Computed values

Task: estimate the transition-state theory on rev-vdW-DF2//r2SCAN+rVV10 result for the reaction [C2H3O2]* + Ru(cymene)(chd) → [C2H3O2]Ru(cymene)* + chd (Ru(cymene)(chd) = (1,3-cyclohexadiene)(p-cymene)ruthenium) at a full inhibitor layer of acetic acid (bound by AcOH + OH* → C2H3O2* + H2O; 0.7 per nm²) on SiOCH, modeled as methylated amorphous SiO$_{2}$ with 2.8 Si-CH$_{3}$ and 1.4 OH per nm² (lateral cell area 1.45 nm², under 10 Pa of gas) (remark: not checked against measurements; from a constrained structure, not a true saddle; one patch of a glass that a learned potential made; the constraint may raise the top; the slab may have a lower form; the true top may be higher; with estimated vibrations).
Answer: log10 of the net rate per site in s⁻¹ at 150 °C, for this reaction in the absence of competing ones -33.4, log10 of the net rate per site in s⁻¹ at 250 °C, for this reaction in the absence of competing ones -27.6 and log10 of the net rate per site in s⁻¹ at 350 °C, for this reaction in the absence of competing ones -23.7

Q: What does transition-state theory on ωB97M-V//r2SCAN+rVV10 give for the reaction NH2* + MeSO3H → O3SMe* + NH3 (MeSO3H = methanesulfonic acid) on a-Si$_{3}$N$_{4}$ with 4.3 NH$_{2}$/nm² and 4.3 NH/nm² (lateral cell area 1.16 nm², under 10 Pa of gas) (remark: r2SCAN+rVV10 missed its lab check on sticking probabilities; its edge-sharing tetrahedra may be unusually reactive; one patch of a glass that a learned potential made; the slab has a lower form)?
A: The log10 of the net rate per site in s⁻¹ at 150 °C, for this reaction in the absence of competing ones is 4.4, the log10 of the net rate per site in s⁻¹ at 250 °C, for this reaction in the absence of competing ones is 3.9, the log10 of the net rate per site in s⁻¹ at 350 °C, for this reaction in the absence of competing ones is 3.2 and the log10 of the net rate per site in s⁻¹ at 450 °C, for this reaction in the absence of competing ones is 2.7.